Simulation summary

crystal  method  remark  result
amorphous Hf0.6Si0.4O2 on GaN  DFT-r2SCAN  a learned potential made the glass  insulator density 5.67 g/cm3; ε∞ of the gate dielectric 3.05
Zn(0001) (P63/mmc)/BN(0001) (P63/mmc) interface  r2SCAN+rVV10  -  minimum distance across the interface d_min 3.44 Å; interfacial dipole 0.501 eV
TaB(001) (Cmcm) deposited on RbHoSe2(10-14) (R-3m)  r2SCAN+rVV10 with HSE06 band edges  this method failed a lab check: a barrier's change between two metals on one substrate; 4f levels left out  n-type barrier height 0.436 eV; p-type barrier height 2.13 eV
Co on Si(111)  DFT-r2SCAN  -  interfacial energy γ -0.668 J/m2